- Mg4SSeTe2 (C2/m): r2SCAN hole effective mass mh* harmonically averaged over directions 0.345 mₑ
- zinc-blende InP (F-43m): optB86b-vdW hole effective mass mh* harmonically averaged over directions 0.097 mₑ; vs measured: hole mass 0.64 m_e
- lead cadmium beryllium selenide (Pb2CdBeSe4) (P3m1): PBEsol hole effective mass mh* harmonically averaged over directions 0.669 mₑ
- PbH3BrClF (Pnma): r²SCAN+D3(BJ) hole effective mass mh* harmonically averaged over directions 2.674 mₑ